Cs2AgCuCl6 (I4/mmm, #139) was studied in HSEsol, where its calculated energy band gap equals 0.60 eV.